Calculated properties

Within HSE06 hybrid DFT, the HfNbN<sub>2</sub> (100) surface (Pbcm) (d<sub>slab</sub> = 12.2 Å) is found to have a DOS within ~0.2 eV of E<sub>F</sub> of 0.337 states/eV per atom.
Within GGA-PBEsol, the YPd<sub>4</sub>Sb<sub>2</sub> (001) surface (P4<sub>2</sub>/mnm) (d<sub>slab</sub> = 4.3 Å) is found to have a DOS within ~0.2 eV of E<sub>F</sub> of 0.760 states/eV per atom.